Formula  Case  Functional  Remark  Result
amorphous InGaZnO4 of low density (5.53 g/cm³)  O atom (neighbours Ga at 1.82 Å (which has 4 O), Zn at 1.96 Å (4 O), In at 2.05 Å (5 O)), defect-free, quenched sample 2  r2SCAN ΔSCF  not checked against measurements; a learned potential made the glass  O 1s core-level binding energy shift relative to the O average in the defect-free film 0.22 eV
OH-terminated α-cristobalite SiO2(101) bearing 4.9 single Si–OH groups per square nanometer  O atom (in C6H19BHfN3O2; bonded to H and B; accepting an H bond from O) of the adsorbed product of the step B-O-H* + Hf(NMe2)4 → B-O-Hf(NMe2)3* + HNMe2 (earlier: BCl3 binds at O-H and loses Cl as HCl, then H2O replaces the grafted group's Cl with OH, releasing HCl (twice)), coverage 0.61 per nm²  HSE06 ΔSCF on r2SCAN+rVV10 geometries  not checked against measurements; the product may have lower forms  ΔBE(O 1s) vs. gas-phase H2O (reference O bonded to 2 H) -1.06 eV
nitrogen-containing SiO2 on the (001) surface of silicon  O atom (bonded to 2 Si at 1.61 to 1.64 Å with an angle of 152°; 2.0 Å from the defect's centre; 5.5 Å into the amorphous SiO2 from the interface) at a Si dangling bond (backed by three O) with added F (charge 0; 5.6 Å into the amorphous SiO2 from the interface) in a stack  HSE06 ΔSCF  atoms' shifts narrowly missed their lab check; one small model of the interface  core-level shift (CLS) of O 1s from its mean binding energy inside the pristine (defect-free) amorphous SiO2 0.32 eV